| Formula | Symmetry | Functional | Atomic volume [Å3/atom] |
|---|---|---|---|
| Hf$_4$CdC$_2$As | P-6m2 | SevenNet-0 (machine-learned potential) | 17.0 |